First-principles data

| Compound | Symmetry | Functional | Remark | Energy relative to the composition-weighted average of Mg3Sb2 and Mg3As2 in their P-3m1 forms [meV/atom] |
|---|---|---|---|---|
| Mg3SbAs | C2/m, #12 | hybrid DFT (HSE06) | doubtful: it includes the strain energy of another functional's geometry | 18.25 |